Computed values

gas-phase abstraction from GeH4 by CH3 to form GeH3 and CH4 was studied in transition-state theory with Eckart tunneling on PBE0-D3(BJ)//ωB97X-D3(BJ), where its log10 of the high-pressure-limit rate constant (cm³ molecule⁻¹ s⁻¹) at 100 °C equals -12.5, its log10 of the high-pressure-limit rate constant (cm³ molecule⁻¹ s⁻¹) at 200 °C equals -12.1, its log10 of the high-pressure-limit rate constant (cm³ molecule⁻¹ s⁻¹) at 300 °C equals -11.9 and its log10 of the high-pressure-limit rate constant (cm³ molecule⁻¹ s⁻¹) at 400 °C equals -11.7.
Within ωB97X-D3(BJ), gaseous InH(OH)2⁺ (doublet, rearranged, cation of: hydridodihydroxoindium) is found to have an E_ZPE of 1.009 eV, a smallest harmonic wavenumber of 109 cm^-1 and a highest normal-mode frequency (harmonic) of 3876 cm^-1.
An In atom (neighbours O at 2.08, 2.08, 2.12 and 2.14 Å; H at 1.82 Å; nearest metal Zn at 3.28 Å; 1.82 Å from the defect) at an O vacancy holding one H (charge +1; as H on metal; the missing O was bonded to 3 In; nearest metals In at 2.1 Å, In at 2.1 Å, In at 2.1 Å, Ga at 3.5 Å and In at 3.8 Å) in amorphous In-Ga-Zn-O (In:Ga:Zn = 3:1:1) was studied in LAK on r2SCAN geometries (remark: such values missed their lab check, which had only other elements; a learned potential made the glass), where its C_Q(¹¹⁵In) equals 328 MHz and its asymmetry ηQ of the quadrupole coupling tensor equals 0.12.
Within ωB97M-V//ωB97X-D3(BJ), gaseous AlH(NHMe) (name: hydrido(methylamido)aluminium) is found to have an Al 3p contribution to the orbital occupied by the extra electron at the optimized anion geometry of 47 %, an Al 3s contribution to the orbital occupied by the extra electron at the optimized anion geometry of 34 %, a H 1s contribution to the orbital occupied by the extra electron at the optimized anion geometry of 12 %, a fraction of the excess-electron orbital not spanned by the occupied free-atom shells at the anion equilibrium geometry of 5 % and a root-mean-square radius of the excess electron's orbital at the optimized anion geometry of 2.0 Å.